Computed values

According to PBEsol ΔSCF on r2SCAN+rVV10 geometries, an F atom (bonded to Si of the surface) of reacted hexafluorobutadiene (split into C4F5 (on N) and F (on Si)) on amorphous Si3N4 with 4.3 NH2 and 4.3 NH per nm² (coverage 0.86 per nm²) (remark: not checked against measurements; one small patch, and a learned potential made the glass; the surface is metastable, as it has a lower form; other products may be lower) has a core-level F 1s binding-energy shift (relative to F bonded to C in gaseous C4F6, F-C 1.31 Å) of -5.10 eV.
According to PBEsol ΔSCF on r2SCAN+rVV10 geometries, an F atom (bonded to C; one of 6 alike) of intact adsorbed hexafluoroacetylacetone (enol) on clean GaN(10-10) surface (coverage 1.01 per nm²) (remark: not checked against measurements; at best metastable, as a reacted form is lower) has a core-level F 1s binding-energy shift (relative to F bonded to C in gaseous Hhfac, a mean over 6 such atoms) of -1.73 eV.